Task: estimate the hybrid DFT (HSE06) result for hydrogen interstitial (H_i) in amorphous SnO2 (Fermi level at the conduction band edge, relative to ½H2) (remark: a learned potential made the glass; not checked against measurements; some of its traps are shallow in r2SCAN, and may ionise in a larger cell).
Answer: formation energy spread (1σ) over sites at charge -1 0.44 eV

Q: What does hybrid DFT (HSE06) give for interstitial H in amorphous In-Sn-Zn oxide (In:Sn:Zn = 3:1:2) (Fermi level at the conduction band minimum, against ½H2) (remark: a learned potential made the glass; not checked against measurements)?
A: The formation energy spread (1σ) over sites at charge +1 is 0.17 eV and the formation energy standard deviation across sites (charge -1, -1 state restricted to the hydride) is 0.23 eV.

Q: What does hybrid DFT (HSE06) give for substitutional F on the O site in amorphous Ga-Zn-O (Ga:Zn = 1:5) (EF = E_CBM, μ referenced to ½F2 and ½O2) (remark: a learned potential made the glass; not checked against measurements)?
A: The formation energy spread (1σ) over sites at charge +1 is 0.35 eV.

Q: What does HISS give for H at an interstitial site in amorphous In-Sn oxide (In:Sn = 1:1 at. ratio) (Fermi level at the conduction band edge, relative to ½H2) (remark: a learned potential made the glass; not checked against measurements; some of its traps are shallow in r2SCAN, and may ionise in a larger cell)?
A: The formation energy spread (1σ) over sites at charge -1 is 0.49 eV.

Task: estimate the DFT (r2SCAN) result for substitutional Cl on the O site in amorphous In-Ga-O (In:Ga = 1:1) (EF = E_CBM, μ referenced to ½Cl2 and ½O2) (remark: a learned potential made the glass; not checked against measurements).
Answer: formation energy spread (1σ) over sites at charge +1 0.33 eV

Q: What does hybrid DFT (HSE06) give for O vacancy in amorphous In–Sn–O with a cation ratio In:Sn of 9:1 (Fermi level at the conduction band edge, relative to ½O2) (remark: a learned potential made the glass; not checked against measurements)?
A: The formation energy spread (1σ) over sites at charge +2 is 0.64 eV.

Task: estimate the DD-PBE0 result for an O vacancy with one H inside, in amorphous InSbO (cation ratio In:Sb = 5:1) (EF = E_CBM, μ referenced to ½O2 and ½H2) (remark: a learned potential made the glass; not checked against measurements; some of its traps are shallow in r2SCAN, and may ionise in a larger cell).
Answer: formation energy spread (1σ) over sites at charge -1 0.24 eV